Within AM05, the (010) monoclinic Cs2In2As2O surface (space group C2/m, monoclinic) (6.5 Å thin film) is found to have a valence band maximum below the vacuum level of 3.46 eV.
Within mBEEF, the (101) tetragonal PbSnSe2 surface (space group P4/nmm, tetragonal) (8.0 Å thin film) is found to have a valence band maximum below the vacuum level of 4.66 eV.
Within DFT (r2SCAN), the (100) monoclinic Ba2Cu2Cd2S5 surface (space group C2/m, monoclinic) (6.6 Å thin film) is found to have a valence band maximum below the vacuum level of 3.41 eV.
Within HISS, a two-dimensional (2D) nanosheet of rhombohedral In2ZrI6 (space group R-3, rhombohedral) (2 monolayers) is found to have a valence band maximum below the vacuum level of 6.15 eV.